r2SCAN run on (001) tetragonal Ir2 Sr1 Ta2 surface (I4/mmm) finished: Ead (intact CH4, r2SCAN) = -0.12 eV